Calculated properties

gas-phase dissociation Mo(cod)(CO)⁻ → Mo(CO)⁻ + cod, cod: 1,5-cyclooctadiene; ωB97M-V//ωB97X-D3(BJ) (remark: not checked against measurements; a ground state's spin is unsure; spin-contaminated); dissociation energy D_0: 2.68 eV
gas-phase dissociative electron attachment e⁻ + AlEt2Cl → AlEtCl⁻ + C2H5; ωB97M-V//ωB97X-D3(BJ) (remark: not checked against measurements); thermodynamic threshold energy at 0 K: 1.73 eV
5-layer stack of WSe2 in AbA BaB CbC BaB AbA stacking, sites lettered from the bottom, anions in capitals; r2SCAN+rVV10 (remark: not checked against measurements); electrostatic potential offset of layer 5 relative to layer 4 (averaged over each layer's atoms, layers labelled from the bottom): -7.9 mV; interlayer charge transfer (electrons moving from layer 4 up to layer 5): 0.08 ×10¹² cm⁻²
bare bixbyite In2O3(111), S atom (in C2H5S; bonded to C, and to 2 In of the surface) of reacted EtSH (split into C2H5S (on In) and H (on O)), coverage 0.56 per nm²; r2SCAN ΔSCF on r2SCAN+rVV10 geometries (remark: its lab check passed, but had no case like this; other products may be lower); S 2p3/2 BE (vs. E_vac of the adsorbate-free surface, one-point calibration to experiment): 167.03 eV
gas-phase EI fragmentation ZrOI + e⁻ → [ZrO]⁺ + I + 2e⁻; r2SCAN-D4//ωB97X-D3(BJ) (remark: not checked against measurements); thermodynamic threshold energy at 0 K: 10.30 eV
freestanding (110)-oriented HfO2 thin film 6 cation layers thick, cut from the ferroelectric orthorhombic Pca2_1 phase, polar axis c, bare; one-shot HSE06 on r2SCAN+rVV10 orbitals and geometries (remark: not checked against measurements); γ_surf (mean of both faces): 1.66 J m-2; relative energy ΔE referenced to monoclinic P21/c bulk: 700.2 meV per cation; bulk energy difference ΔE, parent phase minus monoclinic (P21/c) phase: 71.9 meV per cation
gas-phase reaction AlH2(Me-amd) → AlH(CH3NC(CH2)NCH3) + H2, Me-amd: N,N'-dimethylacetamidinate; transition-state theory on ωB97M-V//PBE0-D3(BJ) with Lindemann falloff (remark: this method missed its lab check on main-group rates); log10 of the first-order rate constant in s⁻¹ at 300 °C under 100 Pa of N2: -8.2
amorphous In-Ga-Zn oxide (In:Ga:Zn = 2:1:1), Zn atom (bonded to 5 O; to 4 O without the defect; 2.56 Å from the defect) at interstitial H (charge -1; as a hydroxyl; nearest metals Zn at 2.5 Å, Zn at 2.6 Å, Ga at 2.7 Å, In at 2.8 Å and Ga at 3.0 Å); r²SCAN (remark: such values missed their lab check; a learned potential made the glass; the structure isn't a minimum in HSE06; metals trap two of the electrons, and in HSE06 such forms are almost never as stable as charge +1; includes a lasting rearrangement of the glass); zinc-67 quadrupolar coupling C_Q: -21.3 MHz; EFG tensor asymmetry: 0.55